* (110)-oriented cubic MnCo₂Al surface [Fm3̄m, no. 225], slab thickness = 9.9 Å: HSE (remark: doubtful) workfunction 4.49 eV
* Al5Ga3P4As4 [P1]: r²SCAN density of states N(E) averaged over approximately EF ± 0.4 eV 0.262 states/eV per atom
* (110)-oriented cubic CsBaIrH₆ surface [F4̄3m, no. 216], slab thickness = 5.8 Å: HSE conduction band minimum below the vacuum level 1.02 eV
* CrPt [P4/mmm], neutral Cr vacancy, 32-atom cell: r²SCAN (remark: not the ground state; doubtful) density of states N(E) averaged over approximately EF ± 0.4 eV 0.697 states/eV per atom, degree of spin polarisation around EF 25.87 %, M_tot per cell 13.32 Bohr magnetons, maximum atom-resolved spin moment 3.075 Bohr magnetons
* trigonal Na₂RhF₆ [P3̄1m, no. 162], neutral Na interstitial, cell size N_atoms = 27: GGA-PBEsol density of states N(E) averaged over approximately EF ± 0.4 eV 0.590 states/eV per atom, degree of spin polarisation around EF -40.23 %, M_tot per cell 2 Bohr magnetons, maximum atom-resolved spin moment 0.363 Bohr magnetons
* rhombohedral La₂YSc [R3m, no. 160]: SevenNet-0 (machine-learned potential) (remark: without LO-TO splitting) highest-frequency Γ mode without LO–TO splitting 87 cm^-1
* rhombohedral ScVO₃ [R3̄, no. 148]: PBEsol+SOC magnetic moment per atom 0.40 μ_B/atom
* MgHf2S4 [C2/m]: WC density of states N(E) averaged over approximately EF ± 0.2 eV 0.394 states/eV per atom
* orthorhombic Cu₃Ag₃Al₂ [Pmm2, no. 25]: r²SCAN unit-cell parameter a 4.377 Å, length of lattice vector b 5.496 Å, unit-cell edge length c 4.804 Å, mass per unit volume 8.165 g/cm3, mean NN distance 2.653 Å, average bond length from Cu to its 12 closest atoms 2.729 Å
* cubic palladium diselenide [Pa3̄, no. 205], Zr at the Pd position, 1/8 substitution: HSEsol density of states N(E) averaged over approximately EF ± 0.4 eV 0.470 states/eV per atom
* (001)-oriented tetragonal gadolinium orthovanadate surface [I4₁/a, no. 88], slab thickness = 8.5 Å: HSE12s magnetic moment per atom 1.17 μ_B/atom
* monoclinic ordered BaMgAgAl₀.₅Ga₀.₅ [Pm, no. 6]: r²SCAN average volume per atom 29.0 Å³/atom
* (100)-oriented monoclinic Sr₂Ag₂Ga surface [C2/c, no. 15], slab thickness = 20.0 Å: AM05 workfunction 1.43 eV
* rhombohedral NaBe₄As₃ [R3̄m, no. 166], neutral missing As atom (4-fold site), cell size N_atoms = 32: r²SCAN average outward displacement of the defect's nearest neighbors -0.186 Å, max. displacement of host atoms 1.238 Å
* Hf2ZrNbN4 [P-6m2], Ti substituting for Zr, 1 in 4: r2SCAN+SOC density of states N(E) averaged over approximately EF ± 0.4 eV 0.343 states/eV per atom
* Sc2RuNi [P4/mmm], (110) surface, 11.2 Å film: LDA calculated electronic band gap 0.00 eV
* Nb2Ni2GeSi [P4mm], neutral He interstitial, 24-atom cell: HSE density of states N(E) averaged over approximately EF ± 0.4 eV 0.488 states/eV per atom
* 2H-tin(IV) sulfide [P3̄m1, no. 164], nanosheet, 3 layers thick: HSE06@PBE conduction band minimum below the vacuum level 4.93 eV; vs experiment: SnS2 (P-3m1): electron affinity 4.24 eV
* tetragonal praseodymium oxytelluride [I4/mmm, no. 139]: r²SCAN (remark: doubtful: the cell isn't fully relaxed) density of states N(E) averaged over approximately EF ± 0.2 eV 1.732 states/eV per atom, degree of spin polarisation around EF 100 %, maximum atom-resolved spin moment 1.888 Bohr magnetons
* (110)-oriented cubic CoPtZn₂ surface [Fm3̄m, no. 225], slab thickness = 10.4 Å: HSE03 workfunction 4.67 eV
* (001)-oriented monoclinic Pd₃PtGe₂ surface [C2/c, no. 15], slab thickness = 7.6 Å: HSEsol calculated electronic band gap 0.00 eV
* Sn3InGe11C3 [P1], middle pair: GGA-PBEsol (remark: doubtful: the cells may differ in a second way, such as a distortion that only some of them made, so their differences needn't come from the stated change) E_int of the pair (< 0 for attraction) -0.904 eV
* triclinic C₁₆N₈H₄₈BrCl₃ [P1, no. 1]: r²SCAN electron effective mass 1.17 m₀
* (110)-oriented cubic NbMnCoGa surface [F4̄3m, no. 216], slab thickness = 4.2 Å: MACE-MPA-0 (machine-learned potential) surface formation energy 1.75 J m-2
* orthorhombic Ti₄NiAgAl₆ [Imm2, no. 44], neutral missing Al atom (site 2 of 6), cell size N_atoms = 24: r²SCAN degree of spin polarisation around EF -5.10 %, maximum atom-resolved spin moment 0.742 Bohr magnetons
* (010)-oriented monoclinic InGa₄AlSb₆ surface [Cm, no. 8], slab thickness = 13.1 Å: HSE calculated electronic band gap 1.32 eV
* cubic LiNbOsSn [F4̄3m, no. 216]: HSE calculated width of the largest electronic gap close to EF 0.898 eV, calculated energy of the lowest unoccupied state relative to the highest occupied state 0.898 eV
* monoclinic HfNbSn₂S₈ [Pm, no. 6], nanosheet, 1-layer slab: rVV10 cleavage energy Ecl 0.37 J m-2
* monoclinic ordered Ga₀.₂Al₀.₈P₀.₈As₀.₂ [Cm, no. 8], neutral missing P atom (site 1 of 4), 30-atom host supercell, chemical potentials taken from the elemental phases: r²SCAN formation energy 4.84 eV
* (110)-oriented orthorhombic CaBiO₂I surface [Cmcm, no. 63], slab thickness = 5.2 Å: GGA-PBEsol calculated minimum vertical band gap 3.304 eV
* tetragonal ordered BaPbHf₀.₅Zr₁.₅O₆ [P4̄m2, no. 115]: GGA-PBEsol formation enthalpy -2.94 eV per atom
* rhombohedral Be₂Zn₃Se₅ [R3m, no. 160]: HSE calculated minimum vertical band gap 2.962 eV